Calculated properties

formula, case, method, remark, result
amorphous SiO2 surface with 4.1 OH groups per nm², "those unreacted O-H bonds that were held in place (3 per cell) around the step (O)2HfCl2* + H2O → (O)2HfCl(OH)* + HCl (earlier: HfCl4 binds at O-H and loses Cl as HCl, then the grafted group loses Cl as HCl to another O-H), 1.5 nm² surface cell", finite-field PBEsol, "not checked against measurements; one small patch, and a learned potential made the glass; each bond is taken as a local mode", "total infrared stretching intensity before the reaction step, polarised perpendicular to the surface 214 km/mol"
amorphous In-Ga-Zn oxide (In:Ga:Zn = 3:2:1), "O atom (bonded to 3 In and 1 Ga at 2.07 to 2.35 Å), defect-free, quenched sample 8", HSE06 on r2SCAN geometries, such values missed their lab check; a learned potential made the glass, C_Q (e²qQ/h) of ¹⁷O -1.97 MHz
β-Si3N4(0001) slab capped with 6.0 NH2/nm² and 6.0 NH/nm², "etch step (*N)2(*NH)Si(CH3) + HF(g) + H2O(g) → (*N)2SiF(CH3)···*NH2 + H2O(g) (HF adding across the Si-N back bond (to *NH), with H2O as the proton's relay), cell area 1.50 nm²", transition-state theory on r2SCAN+rVV10, this method missed its lab check on barriers; a proton is already shared or passed in the adsorbed state; the products lie above the transition state, "log10 k (k in s⁻¹, reaction from the adsorbed state, 25 °C) -11.6; log10 k (k in s⁻¹, reaction from the adsorbed state, 250 °C) -1.6; log10 k (k in s⁻¹, reaction from the adsorbed state, 600 °C) 3.6"
θ-Al2O3, "interstitial Au atom, at the global minimum of its migration energy profile", DFT-PBEsol, a rival form or path lies close; not checked against measurements, "relaxation volume for q = +1, EF at the VBM 20.0 Å3; ΔV_rel (q = +1, EF = EC) 27.2 Å3"